First-principles data

PET-OMat-S+D3(BJ) (machine-learned potential) gives orthorhombic SrCaZnP$_{2}$ (Cmc2$_{1}$) (-2% (001) biaxial strain) a volume per atom of 22.1 Å³/atom.